Simulation summary

Ca2PdAu (P4/mmm, no. 123), neutral H in an interstitial position, cell size N_atoms = 32 / HSE12 / average DOS within approximately ±0.4 eV of the Fermi level 0.365 states/eV per atom
Co3InN (Pm-3m) / DFT-r2SCAN / average DOS within approximately ±0.4 eV of the Fermi level 0.413 states/eV per atom / electron spin polarization in an energy window around E_F -53.34 % / maximum spin magnetic moment on a single atom 1.125 μ_B
CoNi3Al4 (Pmmm, no. 47), Zn-for-Al substitution (next to 4 Co and 4 Ni), 1 out of 16 / DFT-HSE06 / average DOS within approximately ±0.4 eV of the Fermi level 0.312 states/eV per atom
MgZrCo2 (Fm-3m, no. 225), neutral Mg vacancy, cell size N_atoms = 32 / DFT-r2SCAN / average DOS within approximately ±0.4 eV of the Fermi level 0.494 states/eV per atom